First-principles data

At the DFT-HSE06 level, AcCrMoO6 (space group P312) shows a theoretical VBM–CBM gap of 2.6 eV.
According to DFT-r2SCAN, Yb (space group Fm3̄m, No. 225) has an Yb 5d contribution to N(EF) in states per eV per Yb atom of 0.46 and an Yb 4f contribution to N(EF) in states per eV per Yb atom of 0.26.
At the DFT-HSE06 level, PaRbH₂Cl₈ (space group P1̄, No. 2) shows a theoretical VBM–CBM gap of 4.3 eV.
According to r²SCAN+rVV10, ULi₂GeTe₄ (space group P2/m, No. 10) has a magnetization M of 0.0 μB/atom.
According to DFT-r2SCAN, U₃RhRb₂O₁₂ (space group R3̄m, No. 166) has a nearest-neighbour Rh–O distance of 1.96 Å, a nearest-neighbour U–O distance of 1.99 Å and a nearest-neighbour Rb–O distance of 3.36 Å.
According to r²SCAN+rVV10, C₅H₇BrO₂Pd (space group P1̄, No. 2) has an electron density-of-states effective mass of 5.8 m0, an effective density of states in the conduction band at 300 K of 3.5e+20 per cm³, a gap to the next-higher conduction band of 0.11 eV, an effective mass of holes of 3.3 m0, a mdh* of 4.6 m0 and an effective DOS Nv (T = 300 K) of 2.5e+20 per cm³.
According to DFT-r2SCAN, La5AuGa4Al15 (space group I4mm) has a real part of the dielectric function at 633 nm of -5.2 and an ε2 at 633 nm of 26.
According to DFT-r2SCAN, the 119Sn Mössbauer effect in SnAuNd (space group P6₃/mmc, No. 194) has a Sn isomer shift relative to CaSnO₃ or SnO₂ of 1.66 mm/s, a quadrupolar splitting for Sn of 0.44 mm/s, a main component Vzz of the EFG tensor at Sn of -5.25 ×10²¹ V/m² and an asymmetry parameter of the electric field gradient at Sn of 0.00.
At the r²SCAN+rVV10 level, Ce₂TlLiS₄ (space group Cmcm, No. 63) shows a nearest-neighbour Li–S distance of 2.38 Å, a nearest-neighbour Ce–S distance of 2.83 Å and a nearest-neighbour Tl–S distance of 3.21 Å.
According to DFT-r2SCAN, Cu2HgO4 (space group I41/a) has a bulk modulus divided by modulus of rigidity of 3.27, a speed of sound (longitudinal) of 4.88 km/s, a shear wave velocity of 2.27 km/s, an average elastic wave velocity vm of 2.56 km/s, a θ_Debye of 342 K and a minimum lattice thermal conductivity of 1.1 W/m·K.
At the DFT-r2SCAN level, TaNb5Ru6 (space group Immm) shows a bulk modulus B0 of 250 GPa.
According to r²SCAN+rVV10, MnCo₂Te₆ (space group C2/m, No. 12) has a magnetization M of 0.3 μB/atom.
At the DFT-HSE06 level, Tl4SnS4 (space group P21/c) shows a theoretical VBM–CBM gap of 2.1 eV. In experiments on Tl4SnS4 (P21/c), the band gap is 1.31 eV.
At the DFT-r2SCAN level, cubic TiPbO₃ shows a main component Vzz of the EFG tensor at Pb of 0.00 ×10²¹ V/m², a main component Vzz of the EFG tensor at Ti of 0.00 ×10²¹ V/m², a main component Vzz of the EFG tensor at O of 0.87 ×10²¹ V/m², an asymmetry parameter of the electric field gradient at O of 0.00, an O quadrupolar coupling magnitude of 0.536 MHz and a maximum oxygen nuclear quadrupole resonance (NQR) frequency of 0.161 MHz.
At the DFT-r2SCAN level, AgHf4S8 (space group R-3m) shows a real part of the dielectric function at 633 nm of 8.3 and an ε2 at 633 nm of 0.30.
According to DFT-r2SCAN, PbSr₄O₆ (space group R3̄c, No. 167) has an energy above the convex hull of 36 meV per atom, a cohesive energy per atom of 4.95 eV per atom, a density ρ of 6.15 g/cm3 and a SOC-corrected formation energy of -2.472 eV per atom.
According to DFT-r2SCAN, LaHfNbIr2 (space group I-4m2) has an elastic modulus c11 of 233 GPa, an elastic modulus c12 of 114 GPa, an elastic modulus c13 of 112 GPa, an elastic modulus c33 of 197 GPa, an elastic modulus c44 of 33.4 GPa and an elastic modulus c66 of 66.3 GPa.
At the r²SCAN shifted to the HSE06 gap level, ScP2O7 (space group P21) shows a theoretical absorption onset relative to the band gap of 0.18 eV and a direct-transition absorption onset at α = 10 × 10⁴ cm⁻¹ of 0.61 eV.
At the r²SCAN+rVV10 level, Bi₂Sn₃AuSr₃ (space group P6̄2m, No. 189) shows a ρ × λ (worst axis) of 25.7 ×10⁻¹⁶ Ω m².
According to r²SCAN+rVV10, Y₃As₂ (space group P3̄m1, No. 164) has a reflectivity (450 nm) of 32 %, a reflectivity (550 nm) of 36 %, a reflectivity (633 nm) of 40 % and a reflectivity (650 nm) of 40 %.
At the r²SCAN+U level, MoLaBa₂O₆ (space group C2/m, No. 12) shows a ΔEf of -3.0 eV per atom.
According to DFT-r2SCAN, IrPt3Si4 (space group Pm) has an elastic modulus c46 of -4.7 GPa.
At the DFT-r2SCAN level, V2WZn (space group P4/mmm) shows a bulk modulus B0 of 169 GPa.
At the DFT-r2SCAN level, Zn₆CuPtBa₂ (space group R3̄m, No. 166) shows a N(EF) including spin-orbit coupling of 0.51 per eV per atom.